First-principles data

compound; symmetry; measured; theory; result
Ti₅Fe₂GeC₅; No. 123; -; DFT-PBEsol; "density 5.92 g/cm³; energy above competing phases 26 meV/atom; states at Fermi level 0.31 per eV per atom"
cesium potassium lithium iodide Cs₂KLi₂I₅; No. 12; -; DFT-r2SCAN; "density 3.79 g/cm³; energy above competing phases 7 meV/atom; cohesive energy 2.77 eV/atom"
barium molybdenum oxide BaMo₂O₆; No. 15; -; r²SCAN+rVV10; "density 6.14 g/cm³; energy above competing phases 41 meV/atom; cohesive energy 6.02 eV/atom"
ZrCo₂Ag intermetallic; No. 2; -; DFT-r2SCAN; "density 8.84 g/cm³; energy above competing phases 65 meV/atom; cohesive energy 4.62 eV/atom; states at Fermi level 0.55 per eV per atom"
Zr3Se5; P-1; -; r²SCAN+rVV10; "density 5.75 g/cm³; energy above competing phases -9 meV/atom; cohesive energy 5.53 eV/atom; states at Fermi level 0.29 per eV per atom"
calcium ruthenium indium germanide CaRuInGe₂; No. 62; -; DFT-r2SCAN; "density 6.44 g/cm³; energy above competing phases 74 meV/atom; cohesive energy 4.13 eV/atom; states at Fermi level 0.43 per eV per atom"
Tl₃LuCd₄Zn₆Mn₂Sc₂S₁₈; No. 10; -; DFT-r2SCAN; "density 4.93 g/cm³; energy above competing phases 26 meV/atom; cohesive energy 3.69 eV/atom; states at Fermi level 0.00 per eV per atom"
molybdenum nitride Mo₃N₄; No. 12; -; r²SCAN+rVV10; "density 8.04 g/cm³; energy above competing phases 7 meV/atom; cohesive energy 5.93 eV/atom; states at Fermi level 0.08 per eV per atom"
barium scandium indium nitride Ba₃ScInN₄; No. 52; -; r²SCAN+rVV10; "density 5.79 g/cm³; energy above competing phases 125 meV/atom; cohesive energy 4.57 eV/atom"
cobalt boride Co₂B; No. 140; density = 8100 kg/m³, or 8.1 g/cm³; DFT-r2SCAN; "density 8.29 g/cm³; energy above competing phases 9 meV/atom; cohesive energy 5.40 eV/atom; states at Fermi level 0.41 per eV per atom"
MnTa₃Nb₈V₄S₈; No. 99; -; r²SCAN+rVV10; "density 7.65 g/cm³; cohesive energy 6.04 eV/atom; states at Fermi level 0.502 per eV per atom"
Mn₄IrAl intermetallic; No. 38; -; DFT-r2SCAN; "density 8.68 g/cm³; energy above competing phases 19 meV/atom; cohesive energy 4.29 eV/atom; states at Fermi level 0.50 per eV per atom"
chromium niobium oxide CrNb₅O₆; No. 123; -; DFT-r2SCAN; "density 6.97 g/cm³; energy above competing phases 51 meV/atom; cohesive energy 6.53 eV/atom; states at Fermi level 0.34 per eV per atom"
cobalt aluminum germanide Co₂AlGe; No. 225; -; DFT-r2SCAN; "density 7.85 g/cm³; energy above competing phases 56 meV/atom; cohesive energy 4.50 eV/atom; states at Fermi level 0.27 per eV per atom"
barium iron chromium oxide Ba₂FeCrO₅; No. 26; -; r²SCAN+U; "density 5.48 g/cm³; energy above competing phases -18 meV/atom"
manganese palladium germanide MnPdGe₂; No. 31; -; DFT-r2SCAN; "density 8.02 g/cm³; energy above competing phases 45 meV/atom; cohesive energy 4.03 eV/atom; states at Fermi level 0.35 per eV per atom"
Cu₂PF; No. 2; -; r²SCAN+rVV10; "density 5.43 g/cm³; energy above competing phases 89 meV/atom; cohesive energy 4.00 eV/atom; states at Fermi level 0.23 per eV per atom"
HfCrSn₂ intermetallic; No. 71; -; DFT-r2SCAN; "density 9.54 g/cm³; energy above competing phases 75 meV/atom; cohesive energy 4.21 eV/atom; states at Fermi level 0.48 per eV per atom"
SrPdIn₄ intermetallic; No. 63; -; DFT-r2SCAN; "density 7.32 g/cm³; energy above competing phases 0 meV/atom; cohesive energy 3.13 eV/atom; states at Fermi level 0.33 per eV per atom"
GaTiSbO₆; No. 162; -; r²SCAN+rVV10; "density 6.02 g/cm³; energy above competing phases 78 meV/atom; cohesive energy 5.39 eV/atom"
LaHg₂ intermetallic; No. 194; -; DFT-r2SCAN; "density 11.53 g/cm³; energy above competing phases 146 meV/atom; cohesive energy 2.06 eV/atom; states at Fermi level 0.47 per eV per atom"
Mg2Sb2O7; P-1; -; DFT-r2SCAN; "density 5.41 g/cm³; energy above competing phases 52 meV/atom; cohesive energy 4.67 eV/atom"
RuSnSi₂As₅; No. 2; -; r²SCAN+rVV10; "density 5.58 g/cm³; energy above competing phases 143 meV/atom; cohesive energy 3.99 eV/atom; states at Fermi level 0.13 per eV per atom"
NiCoAlO4; I-42d; -; DFT-r2SCAN; "density 5.35 g/cm³; energy above competing phases 41 meV/atom; cohesive energy 5.44 eV/atom"
VSbF8; P21; -; r²SCAN+rVV10; "density 3.97 g/cm³; energy above competing phases 11 meV/atom; cohesive energy 4.29 eV/atom"
rubidium niobium oxide RbNbO₃; No. 227; -; DFT-r2SCAN; "density 4.90 g/cm³; energy above competing phases 41 meV/atom; cohesive energy 5.83 eV/atom"
CoPt2Te4; P-3m1; -; r²SCAN+rVV10; "density 9.88 g/cm³; energy above competing phases 21 meV/atom; cohesive energy 4.24 eV/atom; states at Fermi level 0.47 per eV per atom"
LaRuBeZn intermetallic; No. 51; -; r²SCAN+rVV10; "density 7.22 g/cm³; energy above competing phases 143 meV/atom; cohesive energy 4.37 eV/atom; states at Fermi level 0.50 per eV per atom"
NiMnN2; I-42d; -; DFT-PBEsol; "density 6.19 g/cm³; energy above competing phases 38 meV/atom; states at Fermi level 0.72 per eV per atom"
Y3B; Cmcm; -; DFT-r2SCAN; "density 4.47 g/cm³; energy above competing phases 20 meV/atom; cohesive energy 4.85 eV/atom; states at Fermi level 0.64 per eV per atom"
gold aluminum oxide Au₃AlO₄; No. 66; -; DFT-r2SCAN; "density 9.63 g/cm³; energy above competing phases 94 meV/atom; cohesive energy 4.17 eV/atom"
SrHfPtAu₂ intermetallic; No. 62; -; DFT-r2SCAN; "density 12.24 g/cm³; energy above competing phases 195 meV/atom; cohesive energy 4.91 eV/atom; states at Fermi level 0.46 per eV per atom"